AlMe2Cl adsorbed on Si(111), with one F on each top Si atom (coverage 0.87 per nm², intact) was studied in CCSD(T)-corrected RPA+rSE//r²SCAN+rVV10 (remark: not checked against measurements; an idealized termination; counts from the monomer, though the vapour can be largely dimers; at best metastable, as a reacted form is lower in r2SCAN+rVV10), where its adsorption energy (negative if bound) equals -0.42 eV.
a vacuum-separated Hf0.5Zr0.5O2 (001) slab containing 6 cation planes and constructed from the tetragonal structure (space group P42/nmc) (indices based on a 3.6 × 3.6 × 5.2 Å unit cell, layered Hf/Zr ordering, 2 adsorbed HCl per face, 26 Å² surface cell) was studied in r²SCAN+rVV10 (remark: not checked against measurements), where its mean cation Bader charge in cation layer 1 (counted from the surface, mean of both faces) equals 2.63 e, its mean cation Bader charge in cation layer 2 (counted from the surface, mean of both faces) equals 2.68 e and its mean cation Bader charge in cation layer 3 (counted from the surface, mean of both faces) equals 2.68 e.
dissociative ionization of gas-phase TaOF2 by electron impact to give TaF2⁺ + O + 2e⁻ was studied in r²SCAN-D4//ωB97X-D3(BJ) (remark: not checked against measurements), where its thermochemical threshold energy at 0 K equals 16.16 eV.
Within hybrid DFT (HSE06), a H interstitial in monoclinic ZrO2 (charge 0, spin 1/2, about C1 symmetry, nucleus: Zr with 7 O at 2.08 to 2.26 Å, 3.24 Å from the atom with the most spin) (remark: not checked against measurements; this charge is never the stable one) is found to have a quadrupole coupling eQVzz/h of ⁹¹Zr of -14.3 MHz and a field-gradient asymmetry η of 0.25.
An O atom (bonded to 2 Ga and 2 Zn; 3.45 Å from the defect) at interstitial H (charge -1; as a hydroxyl; nearest metals Zn at 2.3 Å, Zn at 2.4 Å, Ga at 2.6 Å, Ga at 2.6 Å and Ga at 2.9 Å) in gallium zinc oxide (amorphous, 1 Ga per 2 Zn) was studied in LAK on r²SCAN geometries (remark: such values missed their lab check; a learned potential made the glass; metals trap two of the electrons, and in HSE06 such forms are almost never as stable as charge +1; the sign means little, as η is near 1), where its quadrupole coupling C_Q of ¹⁷O equals 2.48 MHz.
Ge on Ga's site in zinc-blende GaAs in F-43m was studied in DFT (r2SCAN), where its Bader charge of the Ge atom (defect charge +1) equals 0.54 e.
W substituting for Si at the (113) twin boundary in C54 TiSi2 (one solute atom per 0.72 nm², with a the shortest axis and c the longest) was studied in DFT (r2SCAN) (remark: not checked against measurements; the fracture surfaces are metastable), where its Rice-Wang change in the work of separation per solute atom (negative if embrittling) (solute at its most stable site on either fracture surface) equals 0.05 eV, its change in the work of separation per area (solute at its most stable site on either fracture surface) equals 0.01 J/m² and its free-surface segregation energy from a substitutional site in bulk TiSi2 (negative if bound) (solute at its most stable site on either fracture surface) equals -1.76 eV.
the gas-phase dissociative electron attachment e⁻ + GeH(OMe) → GeH⁻ + OCH3 was studied in B2GP-PLYP-D3(BJ)//ωB97X-D3(BJ) (remark: not checked against measurements), where its thermochemical threshold energy at 0 K equals 2.75 eV.
the gas-phase reaction TaCl4(OEt) → TaCl4(OH) + C2H4 was studied in ωB97M-V//PBE0-D3(BJ) (remark: not checked against measurements), where its activation enthalpy at 298 K (one step) equals 196.1 kJ/mol, its Gibbs energy of activation at 298 K and 1 bar (one step) equals 195 kJ/mol, its Gibbs energy of activation at 500 K and 1 bar (one step) equals 193 kJ/mol and its Gibbs energy of activation at 700 K and 1 bar (one step) equals 191 kJ/mol.
CH3N(CH3)CHCHN(CH3)CH3 adsorbed on Ni-terminated δ-Ni2Si(100) (axes b < a < c) was studied in r²SCAN+rVV10//rev-vdW-DF2 (remark: the same calculation in rev-vdW-DF2 missed its lab check), where its adsorption energy (negative if bound) equals -2.73 eV and its formation energy (against CH4(g), NH3(g) and H2(g)) equals 4.96 eV.
An O atom (of a hydroxyl; neighbours In at 2.17 Å (which has 6 O), In at 2.25 Å (6 O), In at 2.29 Å (6 O); H at 0.967 Å; 0.97 Å from the defect) at interstitial H (charge +1; as a hydroxyl; nearest metals In at 2.7 Å, In at 2.7 Å, In at 2.8 Å, In at 3.2 Å and Ga at 3.4 Å) in a-InGaZnO (In:Ga:Zn = 2:1:1) (broadening of 1 eV, energy axis shifted so the ZnO peak matches experiment) was studied in r²SCAN with a full core hole (remark: not checked against measurements; a learned potential made the glass), where its peak cross-section of the O K-edge absorption (1st of 2 peaks) equals 1.42 Mb and its peak cross-section of the O K-edge absorption (2nd of 2 peaks) equals 0.92 Mb.
Within RPBE, Cl solute at the Σ5(310)[001] STGB in bcc Mo (solute coverage of one atom per 0.78 nm²) (remark: the same calculation in r2SCAN missed its lab check) is found to have a segregation energy from a substitutional site in bulk Mo (negative if bound) (most stable site) of -1.55 eV.
Within PBEsol ΔSCF on r²SCAN+rVV10 geometries, a C atom (bonded to 2 H, and to 3 Ru of the surface) of intact adsorbed CH2 on adsorbate-free Ru(0001) (adsorption density 0.99 nm⁻²) (remark: not checked against measurements) is found to have a core-level C 1s binding-energy shift (relative to C bonded to 4 H in gaseous CH4, after adding the adsorbate-free surface's work function) of -1.95 eV.
Within rev-vdW-DF2, loss of one Cl atom from adsorbed MoOCl4 to the surface, forming MoOCl3* and Cl*, on Si-terminated Mo5Si3(110) (remark: it probably has a faster way to split) is found to have a Mo-Cl distance in the transition state (breaking bond) of 3.06 Å, a magnitude of the transition state's imaginary frequency (rigid slab) of 84 cm-1, a net Bader charge on the adsorbate in the transition state of -2.19 e and a zero-point correction to the forward barrier of -0.02 eV.
the gas-phase reaction Co(CO)3 → Co(CO)2 + CO was studied in PBE0-D3(BJ) (remark: this method missed its lab check), where its bond dissociation enthalpy at 298 K equals 136.1 kJ/mol and its reaction entropy at 298 K and 1 bar equals 141 J/(mol K).
A Cr substitutional on B in zinc-blende BP in F-43m (charge state +1, 2 unpaired electrons) was studied in DFT (PBEsol) (remark: from a small supercell, whose images affect the defect strongly), where its distance from Cr to P (the 4 nearest P) equals 2.18 Å and its stretching force constant between Cr and P (the 4 nearest P) equals 14.3 eV/Å².
Ti-doped polar orthorhombic Hf0.5Zr0.5O2 (Pca2₁) with Ti on 6.25% of cation sites ((001) film, biaxial strain ε = -1%, one quasi-random cation arrangement in a Hf15Zr15Ti2O64 cell) was studied in DFT (LDA) (remark: not checked against measurements), where its lattice constant a equals 5.134 Å, its lattice constant b equals 4.926 Å and its lattice constant c equals 5.033 Å.
Within optB88-vdW//rev-vdW-DF2, the reaction SiHI2* → SiI2* + H* on Si-terminated CoSi2(111) (remark: the same calculation in rev-vdW-DF2 missed its lab check) is found to have an activation barrier from the adsorbed reactant of 0.37 eV.
Within DFT (r2SCAN), Zr3NiO in Cmcm (axes a < c < b) is found to have a lattice constant a of 3.336 Å, a lattice constant b of 10.942 Å and a lattice constant c of 8.787 Å.
Within DLPNO-CCSD(T)/CBS//B3LYP-D4 plus ωB97M-V/SMD solvation, hydrolysis of Si(OH)3–OSiH3 (a cluster mimicking SiO2) at the Si–O bond promoted by H3PO4(aq) (3 additional explicit water molecules, 1 M etchant, associative mechanism) (remark: this method missed its lab check; in ωB97M-V/SMD it lies below a neighboring minimum, so is no barrier from that side) is found to have a Gibbs energy of the third transition state relative to the separated reactants (H transfer, 25 °C) of 88.3 kJ/mol and a Gibbs energy of the fourth transition state relative to the separated reactants (Si-O breaks, 25 °C) of 94.7 kJ/mol.
Within r²SCAN+rVV10, a polar orthorhombic Hf0.5Zr0.5O2(001) thin film (space group Pca2_1) with silicon-terminated WSi2(001) top and bottom electrodes shorted together (8 cation planes thick, ordered alloy, tetragonal WSi2 strained to fit the film, abrupt single-domain model, polarization counted from cubic fluorite, polarized from bottom to top, with one O moved from the film's outermost layer into the electrode at the top interface, one per 53 Å², neutral cell, planes counted from the interface that the polarization points away from) (remark: not checked against measurements) is found to have a density of states at the Fermi level in cation plane 7 of 0.016 per eV per cation and a density of states at the Fermi level in cation plane 8 of 0.18 per eV per cation.
A Li substitutional on Si in zinc-blende SiC was studied in DD-RSH-CAM, where its zero phonon line (hole capture at charge -1) equals 1.41 eV, its relaxation energy (hole capture at charge -1) equals 0.36 eV, its mean phonon energy (hole capture at charge -1) equals 74 meV, its lower bound on the Huang Rhys factor (hole capture at charge -1) equals 4.9, its classical barrier to nonradiative capture (hole capture at charge -1) equals 0.76 eV and its emission peak if radiative (hole capture at charge -1) equals 1.05 eV.
Within scalar-relativistic PBE0, an isolated system of one neutral neon atom and one neutral lutetium atom (state: lowest found, energy reference: free atoms) (remark: not checked against measurements) is found to have an interaction energy (3.25 Å apart) of 0.043 eV.
CH3CH2I on the (110) surface of tungsten was studied in r²SCAN+rVV10//rev-vdW-DF2 (remark: the same calculation in rev-vdW-DF2 missed its lab check), where its adsorption energy (negative if bound) equals -1.56 eV and its formation energy (against CH4(g), HI(g) and H2(g)) equals -0.17 eV.